{"compound": "MgAgAs", "space_group": "F-43m", "system": "(110) surface", "method": "PBEsol", "surface energy [J m⁻²]": 0.66}
{"compound": "BaCu3S3", "space_group": "Pm-3n", "system": "element: Ba", "method": "r2SCAN", "r2SCAN ω_min over optical modes at Γ and cell-doubling modes [cm^-1]": 6}
{"compound": "PbSrBaSi₃O₉", "space_group": "P-1, no. 2", "method": "HSE06", "calculated electronic band gap [eV]": 5.63}
{"compound": "YSi3O", "space_group": "P-3m1", "method": "HSE06", "calculated electronic band gap [eV]": 0.99}
{"compound": "B2SbP", "space_group": "I-42d", "method": "r2SCAN", "enthalpy of formation [eV/atom]": -0.02}
{"compound": "IrLu₆O₁₂", "space_group": "R-3, no. 148", "method": "r2SCAN", "rigidity modulus [GPa]": 74, "Young's modulus [GPa]": 193}
{"compound": "CaBeO2", "space_group": "P3121", "system": "temperature: 300", "method": "Boltzmann equation in PET-MAD, on a structure that the potential relaxed and DFT didn't", "direction-averaged lattice thermal conductivity at room temperature from the phonon BTE with a machine-learning interatomic potential [W/(m K)]": 8.39, "MLIP-BTE lattice thermal conductivity κ_L in the best-conducting direction at room temperature [W/(m K)]": 9.35, "MLIP-BTE phonon thermal conductivity at room temperature, minimised over all directions [W/(m K)]": 7.91, "max/min LTC anisotropy at room temperature (MLIP-BTE)": 1.18, "κ_L,avg (300 K, isotopically pure, BTE, MLIP) [W/(m K)]": 8.47, "MLIP-BTE average phonon linewidth normalized by frequency at room temperature [%]": 1.88}
{"compound": "SnTi₂SrO₆", "space_group": "I4mm, no. 107", "method": "r2SCAN", "total magnetic moment per atom [Bohr magnetons per atom]": 0.00}
{"compound": "NaKSb₂Se₄", "space_group": "P1, no. 1", "method": "HSE06", "calculated min. direct gap [eV]": 1.71, "calculated SOC-corrected band gap [eV]": 1.61}
{"compound": "CaNi8F24", "space_group": "Pm-3", "method": "r2SCAN", "rigidity modulus [GPa]": 44, "Young's modulus [GPa]": 107}
{"compound": "La₂BaSe₂F₄", "space_group": "I4/mmm, no. 139", "method": "r2SCAN", "atomic volume [Å³ per atom]": 20.2}
{"compound": "K2CoV2O7", "space_group": "P-421m", "system": "temperature: 300", "method": "HSE06", "4-phonon scattering normalised by total scattering for heat-transporting modes at room temperature (phonon Boltzmann equation, HSE06 hybrid DFT) [%]": 25.0, "thermal-conductivity-weighted median phonon mean free path at room temperature from HSE06 BTE calculations [nm]": 8.2}
{"compound": "BeZnTe₂", "space_group": "P-4m2, no. 115", "method": "HSE06", "calculated electronic band gap [eV]": 2.56}
{"compound": "GaRbCs₂OS₂(11-1) surface", "space_group": "P2₁/c, no. 14", "method": "r2SCAN", "surface energy [J m⁻²]": 0.25}
{"compound": "LaSbSiO6", "space_group": "P21/c", "method": "HSE06", "calculated min. direct gap [eV]": 4.72, "calculated SOC-corrected band gap [eV]": 4.73, "mass per unit volume [g cm⁻³]": 5.19, "ΔE vs. competing phases [meV/atom]": 53}
{"compound": "BeSi₅C₄N₂", "space_group": "P-4m2, no. 115", "system": "carriers: electrons", "method": "a thermal average over PBEsol's bands (fitted to HSE06's)", "electron conductivity mass m*_c from the HSE06 band structure [m₀]": 0.335}